Simulation summary

Calculations on an O atom (bonded to 1 In, 2 Ga and 1 Zn; 3.20 Å from the defect) at an O vacancy (charge +2; the missing O was bonded to 1 In, 1 Ga and 1 Zn; nearest metals Ga at 2.3 Å, In at 2.5 Å, Zn at 2.7 Å, Ga at 2.7 Å and Ga at 3.2 Å) in amorphous InGaZnO4 (a-InGaZnO4) with LAK on r2SCAN geometries (remark: such values missed their lab check; a learned potential made the glass) yield a quadrupole coupling C_Q of ¹⁷O of 1.13 MHz.
Calculations on a short-circuited LaNiO3/KNbO3/LaNiO3 (001) capacitor with a tetragonal P4mm film and NiO2-terminated electrodes (17 cation planes thick, ending in KO, cubic perovskite LaNiO3 strained to fit the film, abrupt single-domain model, planes counted from the interface that the polarization points away from) with r2SCAN+rVV10 (remark: not checked against measurements) yield a mean cation Bader charge in cation plane 13 of 0.83 e, a mean cation Bader charge in cation plane 14 of 2.86 e, a mean cation Bader charge in cation plane 15 of 0.83 e, a mean cation Bader charge in cation plane 16 of 2.85 e and a mean cation Bader charge in cation plane 17 of 0.83 e.
With rev-vdW-DF2//r2SCAN+rVV10, we obtain for the removal of one surface atom as InF3(g) on initially bare bixbyite In2O3(111) surface at an adsorbed HF coverage of 10.1 nm⁻² (1.78 nm² cell) (remark: not checked against measurements; a rebuilt layer, which a real surface needn't reach; an upper bound) a removal energy (at the easiest site found, with any ligands taken from the surface) of 3.23 eV.
With ωB97M-V without VV10//ωB97X-D3(BJ), we obtain for gaseous MoCl4(NCMe)2 (name: bis(acetonitrile)tetrachloromolybdenum) a dipole moment of 0.01 D.
With rev-vdW-DF2, we obtain for the decomposition of surface-bound SiH2 to surface-bound SiH and hydrogen adatom on Mo(111) (remark: not checked against measurements) a reaction energy (each species adsorbed separately) of -0.32 eV.
With r2SCAN, we obtain for an SnS-type monolayer of SnSe (at +2% biaxial strain, uniform polarization reversal at fixed lattice) (remark: not checked against measurements) a switching barrier of 148.74 meV per 4-atom cell.
With rev-vdW-DF2//r2SCAN+rVV10, we obtain for the reaction HfCl4 → HfCl3* + Cl* (dissociative adsorption) on pristine GaAs(110) surface (1.35 nm² cell) (remark: not checked against measurements) an adsorption energy before reaction (negative if bound) of -0.88 eV and a reaction energy (from the separated reactants to the product) of -0.53 eV.
With transition-state theory on rev-vdW-DF2//r2SCAN+rVV10, we obtain for the reaction MoF6 → MoF5* + F* at a full inhibitor layer of (dimethylamino)trimethylsilane (bound by SiMe3(NMe2) + H* → SiC3H9* + C2H7N; 2.8 per nm²), less one molecule per cell, on a-SiO2 slab with 4.1 surface OH per nm² (1.45 nm² cell, gas at 10 Pa) (remark: not checked against measurements; an unconfirmed saddle; one patch of a glass that a learned potential made; the product can fall back, so it assumes a further step that takes 1 s; the slab has a lower form; with estimated vibrations) a log10 of the net rate per site in s⁻¹, ignoring competing reactions (250 °C) of -8.9, a log10 of the net rate per site in s⁻¹, ignoring competing reactions (400 °C) of -9.9 and a log10 of the net rate per site in s⁻¹, ignoring competing reactions (550 °C) of -10.5.
With PBEsol on r2SCAN+rVV10 geometries, we obtain for F substituting for O at a (11-20)-oriented 180° domain wall in R3c LiNbO3 (the Y wall, charge +1, defect at (0.875, 0.25, 0.625) of the non-polar parent's rhombohedral cell, one defect per 82 Å² of wall) (remark: not checked against measurements; uncorrected for its images' field, which can attract the wall) a binding energy to the wall (positive if they attract) of 0.051 eV and a size of its energy difference between the two domains of 0.001 eV.
With B3LYP-D4/C-PCM, we obtain for aqueous-phase Si–N bond breaking by H3PO4 in silicon nitride modeled by the SiH(OH)2-NHSiH3 cluster (3 further explicit waters, etchant at 1 mol/L, associative path) (remark: this method missed its lab check; ωB97M-V's Si-N barriers are far below those from measured etch rates) a Gibbs energy rise at 25 °C (between the two points that set ωB97M-V's barrier) of 38.3 kJ/mol.
With optB88-vdW//rev-vdW-DF2, we obtain for the conversion of Ta(NH3)F* to Ta(NH2)(HF)* on N-terminated ε-TaN(10-11) (remark: the same calculation in rev-vdW-DF2 missed its lab check) an activation barrier from the adsorbed reactant of 2.10 eV.
Calculations on one Li atom on free-standing monolayer h-BN with a six-atom hole (one ring) whose 6 rim atoms each carry one H with HSE06+rVV10 on r2SCAN+rVV10 geometries (remark: the same calculation in r2SCAN+rVV10 missed its lab check) yield a binding energy (at its deepest site, against the free atom, positive if bound) of 0.22 eV, an energy relative to the free atom (at the transition state for passing through) of 0.36 eV, an energy relative to an adatom on the pristine sheet (at its deepest site) of -0.08 eV and an energy relative to an adatom on the pristine sheet (at the transition state for passing through) of 0.50 eV.
With r2SCAN-D4//ωB97X-D3(BJ), we obtain for an intermediate in the gas-phase ligand-exchange reaction InCl3 + AlH(CH3)2 → InHCl2 + Al(CH3)2Cl (singlet, with both the old and the new bonds) (remark: not checked against measurements) an enthalpy at 298 K relative to the separated reactants of -154.9 kJ/mol.
Calculations on gaseous Ir(CO)(NO) (name: carbonyl(nitrosyl)iridium) with ωB97M-V//ωB97X-D3(BJ) (remark: not checked against measurements; spin-contaminated) yield an anion vertical detachment energy of 1.90 eV.
Calculations on Te_ad on free-standing ML GaTe with dielectric-dependent range-separated hybrid r2SCAN (remark: such values missed their lab check) yield a transition level above valence band (-1/-2) of 3.07 eV, a transition level below conduction band (-1/-2) of -0.24 eV and a transition level relative to the vacuum level (-1/-2) of -3.02 eV.
Calculations on PtOF → PtF + O (gas phase) with ωB97M-V//ωB97X-D3(BJ) (remark: not checked against measurements; a ground state's spin is unsure) yield a bond dissociation energy at 0 K of 4.10 eV.